wurtzite aluminium nitride [No. 186], Mo dopant on an Al site, charge +1, spin 1, about C3v symmetry, nucleus: Al with 4 N at 1.86 to 1.92 Å, 3.0 Å from the atom with the most spin, mean of 3 alike / PBEsol on HSE06 geometries / quadrupole coupling eQVzz/h of ²⁷Al: 5.89 MHz / net spin on the atom (in its Voronoi cell): 0.013 electrons
alpha-Al2O3 [R-3c], C on O's site next to Ge on Al's site, charge 0, spin 1/2, about C1 symmetry, nucleus: Al with 5 O at 1.88 to 2.03 Å and 1 C at 1.91 Å, 1.91 Å from the atom with the most spin / DD-PBE0 on HSE06 geometries / quadrupole coupling eQVzz/h of ²⁷Al: -13.5 MHz / net spin on the atom (in its Voronoi cell): 0.009 electrons